eringaite (Ca3Sc2Si3O12) was studied in r2SCAN+U ΔSCF, where its Stokes shift of Ce³⁺ equals 0.31 eV.
GaTi4Si3Se4 (P-42m) was studied in DFT-r2SCAN, where its density equals 5.56 g/cm³, its energy above competing phases equals 45 meV/atom, its cohesive energy equals 4.71 eV/atom and its states at Fermi level equals 0.26 per eV per atom.